Calculated properties

Task: estimate the PBE result for t-zirconia (uniaxially strained by -0.5% along [001]) (remark: doubtful).
Answer: mh* (harmonic average over directions) 1.503 mₑ

Task: estimate the PBEsol result for ZrSi5N8 (F-43m).
Answer: mh* (harmonic average over directions) 1.408 mₑ

Experiment gives unstrained AlSb (F-43m) a hole mass of 0.4 m_e (mean value).
Task: estimate the LDA result for zinc-blende aluminum antimonide (-3% biaxial strain parallel to (001)).
Answer: mh* (harmonic average over directions) 0.183 mₑ, E_strained − E_unstrained 14.46 meV per atom and half-trace of the in-plane stress tensor (compression negative) -2.742 GPa

Task: estimate the r2SCAN result for CsRbSiBrI5 (Imm2) (+1.6% biaxial strain parallel to (001)) (remark: doubtful).
Answer: mh* (harmonic average over directions) 0.914 mₑ